Calculated properties

CaP (C2/m), using the BaP cell parameters
functional: DFT-PBEsol
DOS near EF (about ±0.2 eV): 0.067 states/eV per atom

AgCoB (P4/nmm)
functional: AM05
DOS near EF (about ±0.2 eV): 0.383 states/eV per atom